First-principles data

Formula, System, Functional, Remark, Broken backbonds per supercell
"4H-SiC(000-1) terminated by one H per top-layer C atom, after adsorption of 8.1 H nm⁻²", "periodic surface cell, 0.98 nm² in area", r2SCAN+rVV10, "a rebuilt layer, which a real surface needn't reach; on the hexagonally stacked one of this polytype's two terraces", 4
"partially F-substituted Si(100)-(2×1):Br (one Br per dimer atom, 5.1 Br nm⁻² exchanged for F)", "periodic surface cell, 1.18 nm² in area", r2SCAN+rVV10, -, 0